DFT results

Ru(0001), with a quarter layer of O in hcp hollows (2×2), surface Ru atom (bonded to 9 Ru, and to Si of the adsorbate; 1.2 Å below the adsorbate-free surface's top heavy atom) beside reacted Si(nPr)Cl3 (split into C3H7ClSi (on O and Ru) and 2 × Cl (on Ru)), coverage 0.99 per nm² | RPBE ΔSCF on r2SCAN+rVV10 geometries (remark: its lab check passed, but had no case like this; other products may be lower) | binding energy E_b of the ruthenium 3d5/2 level with respect to the Fermi energy after calibration to one experimental line 279.68 eV | Ru 3d5/2 CLS relative to the substrate component -0.31 eV
bare RuAl(110), surface Ru atom (bonded to H, 6 Al and 4 Ru; 0.1 Å above the adsorbate-free surface's top heavy atom) beside intact adsorbed SiMe4, coverage 1.00 per nm² | r2SCAN ΔSCF on r2SCAN+rVV10 geometries (remark: its lab check passed, but had no case like this; its calibration, in a metal, may not carry over) | binding energy E_b of the ruthenium 3d5/2 level with respect to the Fermi energy after calibration to one experimental line 278.60 eV